DFT results

Formula & System & Method & Remark & Ionization potential (IP) [eV] \\
\hline
GeSe & sheet & DFT (PBE) & - & 4.52 \\
WMoSe4 & sheet, on the lattice of WMoS4 & PBE0@PBE & - & 5.63 \\
TiSSe & sheet & DFT (PBE) & - & 6.16 \\
InS (indium monosulfide) & freestanding sheet & PBE0@PBE & - & 6.52 \\
ordered Mg$_{0.5}$Cd$_{0.5}$Cl$_2$ & freestanding sheet, uniaxially strained in-plane by +2%, normal to a shortest lattice vector, remaining dimensions unchanged & PBE+D3(BJ) & - & 7.98 \\
PtSSe & freestanding sheet, biaxially strained in plane by -1.5% & DFT (PBEsol) & - & 5.86 \\
ordered GeS$_{0.5}$Se$_{0.5}$ & freestanding sheet & hybrid DFT (HSE06) & - & 4.50 \\
Ge$_2$InS$_5$Sb & freestanding sheet, biaxially strained in plane by +2.4% & DFT (PBE) & doubtful & 5.80 \\
Hf$_2$S$_2$Se$_4$Zr & freestanding sheet, in-plane uniaxial ε = +1.5%, ⊥ shortest lattice translation & DFT (LDA) & doubtful & 5.94 \\
AsI$_3$ (arsenic triiodide) & freestanding sheet & hybrid DFT (HSE06) & - & 6.87 \\
SSeW & freestanding sheet & HSE06@PBE & doubtful & 5.99 \\
Mo2SSe3 & sheet, -1.6% biaxial strain in its plane & DFT (LDA) & doubtful & 5.90 \\